According to r2SCAN+D4, the (100) surface of Au5Ag4 (space group I4/mmm) (13.0 Å film) (remark: doubtful) has a density of states within about 0.2 eV of the Fermi level of 0.212 states/eV per atom.
According to PBEsol, Va$_{\mathrm{H}}^{0}$ in Zn-kapellasite (H$_6$Cu$_3$ZnO$_6$Cl$_2$) (36-atom supercell) has a net spin moment of the cell of 5 μB and a largest spin moment on one atom of 0.621 μB.
According to mBEEF, a vanadium-for-Cr substitution in Cr$_3$C$_2$ (space group R-3c) (on 1 of 24 sublattice sites) (remark: doubtful: it includes the strain energy of another functional's geometry) has a substitution energy of -1.37 eV.
According to r²SCAN, MgCdS2 (space group R3m) has a calculated widest gap near the Fermi level of 2.248 eV and a calculated gap between filled and empty levels of 2.248 eV.
According to HSE03, FeSN (space group Pmn2$_1$) has a net moment of 0.33 μB per atom.
According to r2SCAN+SOC, Y$_{\mathrm{i}}^{0}$ in Y$_3$PtAl$_3$Si$_2$ (space group P-62m) (27-atom supercell) has a density of states within about 0.4 eV of the Fermi level of 0.384 states/eV per atom.
According to PBEsol+U, W$_{\mathrm{Ti}}$ in ilmenite MgTiO$_3$ (on 1 of 8 sublattice sites) has a net spin moment of the cell of 1.997 μB and a largest spin moment on one atom of 1.148 μB.
According to PBEsol, the KN$_3$(11-20) surface (space group R-3m) (6.2 Å thick film) has an electron affinity of 0.97 eV.
At the PBEsol level, Mg$_4$SnTe$_5$ (space group Imm2) shows a volume of 35.3 Å³ per atom.
According to OFR2, Se substituting for C (next to 3 Nb and 3 Ti) in TiNb3C2N2 (space group R3m) (1 in 8) (remark: doubtful: it includes the strain energy of another functional's geometry) has a substitution energy of 2.54 eV.
At the HSE06 level, Sr5Ca3Ni2S12 (space group R32) shows a volume of 23.0 Å³ per atom.
At the TM level, SnGeSe$_2$S$_2$ (space group P1) (remark: doubtful: it includes the strain energy of another functional's geometry) shows an energy of mixing from GeSeS and SnSeS in the Pc structure of 1.064 meV/atom.
At the rev-vdW-DF2 level, CuAgN$_2$C$_2$O$_2$ (space group P-1) shows an onset of strong absorption (10 per μm) of 2.647 eV, a reflectance at 589 nm of 21.13 %, a refractive index at 589 nm of 2.700, an extinction coefficient at 589 nm of 0.054, a refractive index at 193 nm of 1.282 and an extinction coefficient at 193 nm of 1.067.
At the r²SCAN level, Ru$_2$Co (space group P-3m1) shows a density of states within about 0.4 eV of the Fermi level of 1.171 states/eV per atom, a spin polarisation near the Fermi level of -15.70 % and a largest spin moment on one atom of 1.981 μB.
According to PBEsol, the Ti$_6$PtTe$_2$(10-10) surface (space group P-62m) (6.2 Å thick film) has a density of states within about 0.2 eV of the Fermi level of 1.652 states/eV per atom.
At the HSE06 level, the (010) surface of Cs2SrZn2Se4 (space group C2/m) (8.4 Å film) shows a calculated smallest direct gap of 2.234 eV.
According to PET-OMAD-S (machine-learned potential), Zr4Ru (space group P-1) has a volume of 19.9 Å³ per atom.
At the PET-OMAD-S (machine-learned potential) level, Pd$_{\mathrm{Au}}$ in AuAg$_2$Sn (space group I-4m2) (on 1 of 8 sublattice sites) shows a substitution energy of -0.52 eV.
At the HSE06 level, the TiNi$_2$Si$_3$(101) surface (space group I4/mmm) (3.7 Å thick film) (remark: doubtful: it includes the strain energy of another functional's geometry) shows a surface energy of 2.02 J/m².
According to PBEsol, LaNiCu$_2$ (space group R3m) has an elastic constant C13 of 55.16 GPa, an elastic constant C33 of 138.9 GPa, an elastic constant C44 of 18.79 GPa, a Poisson's ratio (Hill average) of 0.347, a longitudinal speed of sound in a polycrystal of 4.144 km/s and a transverse speed of sound in a polycrystal of 2.007 km/s.
According to HSE12s, Pb$_{\mathrm{Ag}}$ in Sc$_2$IrAg (space group P4/mmm) (on 1 of 8 sublattice sites) has a density of states within about 0.4 eV of the Fermi level of 0.437 states/eV per atom.
At the HSE12s level, the HfTi$_2$Si$_2$(100) surface (space group P4/mbm) (6.9 Å thick film) shows a calculated band gap of 0.00 eV.
According to r²SCAN, Ga$_4$Al$_3$Sb$_7$ (space group P1) has a lattice constant a of 6.152 Å, a lattice constant b of 7.532 Å and a lattice constant c of 9.727 Å.
According to MACE-MPA-0 (machine-learned potential), a 2D form of MoVS$_4$ (space group Cm) (1-layer-thick film) (remark: doubtful: it includes the strain energy of another functional's geometry) has an energy of formation of -0.87 eV per atom.